DFT (r2SCAN) predicts that Ba3O2(O2) (space group I4/mmm, #139) has a magnetic moment of 0.00 μB per atom.
DFT (r2SCAN) predicts that the antiperovskite Sr3PbN(221) surface (remark: perhaps lowered by a distortion) has a surface energy of 0.70 J/m².
DFT (r2SCAN) predicts that Sc2Mo3O12 (space group R-3c) has a density of 2.91 g/cm³, an energy above competing phases of -67 meV/atom and a cohesive energy of 6.14 eV/atom.
r2SCAN+rVV10 predicts that Ag at an interstitial site in Sc2TeSe2 (space group Fddd, #70) has a volume that one added Ag atom takes up of 5.9 Å³ and a change of the cell's net moment with one Ag atom added of 0.00 μB.